{"formula": "NiSi (MnP-type), (111) twin boundary, Al on Ni site", "case": "solute at the Ni site with the most free volume, 1 atom per 1.14 nm²", "xc": "DFT (r2SCAN)", "remark": "not checked against measurements", "segregation energy from a substitutional site in bulk NiSi (negative if bound) [eV]": -1.13}
{"formula": "P substituting for Ni at the coincidence interface of Pnma NiSi(010) with Ta-terminated WC-type TaN(0001)", "case": "area per solute 1.42 nm², supercell with 5:19 surface cells, rotation angle 7.4°, in-plane strains in TaN of 3.5% and -3%", "xc": "RPBE", "remark": "not checked against measurements; an idealized interface, with no sites tried inside the TaN", "segregation energy from a substitutional site in bulk NiSi (negative if bound) (most stable site) [eV]": -2.30}